## α-Al2O3 [R-3c], Y on Al's site next to Y on Al's site, charge +1, spin 1/2, about C1 symmetry
r2SCAN on HSE06 geometries results
total net spin on aluminum atoms: -0.01 electrons
total net spin on oxygen atoms: 1.01 electrons
total net spin on yttrium atoms: 0.01 electrons

## 2H-AlN, substitutional S impurity at the N site complexed with a substitutional Ti impurity at the Al site, charge 0, spin 1, about C3v symmetry
HSE06 results
total net spin on aluminum atoms: 0.22 electrons
total net spin on nitrogen atoms: 0.22 electrons
total net spin on sulfur atoms: 0.07 electrons
total net spin on titanium atoms: 1.48 electrons

## 4H-SiC [P63mc], Al on Si's site next to Be on Si's site, 4H polytype, charge 0, spin 1/2, on the hexagonal site of Si and the quasi-cubic site of Si, about Cs symmetry
r2SCAN on HSE06 geometries results
remark: the ground state is unsure; may be spin-contaminated
total net spin on aluminum atoms: 0.00 electrons
total net spin on beryllium atoms: 0.07 electrons
total net spin on carbon atoms: 0.90 electrons
total net spin on silicon atoms: 0.04 electrons

## ZrHfO4 [Pc], substitutional Al impurity at the Zr site complexed with a substitutional Ta impurity at the Hf site, polar orthorhombic phase, Hf and Zr in alternate (001) planes, charge -1, spin 1/2, about C1 symmetry
PBEsol on HSE06 geometries results
total net spin on aluminum atoms: 0.00 electrons
total net spin on hafnium atoms: 0.08 electrons
total net spin on oxygen atoms: 0.26 electrons
total net spin on tantalum atoms: 0.54 electrons
total net spin on zirconium atoms: 0.12 electrons